Calculated properties

According to r2SCAN+rVV10, MnH3C7O3 (P-1) has a H–C nearest-neighbor distance of 1.08 angstrom, a C–O nearest-neighbor distance of 1.15 angstrom, a C–C nearest-neighbor distance of 1.42 angstrom and a Mn–C nearest-neighbor distance of 1.76 angstrom.
According to r2SCAN meta-GGA, β-ZnNi (Pm-3m) has a bare plasma frequency ω_pl of 6.49 eV, an RMS Fermi velocity of 7.16 ×10⁵ m/s, a ρ_0λ product of 9.02 ×10⁻¹⁶ Ω m² and a spin polarization P of the electric current of 39 %.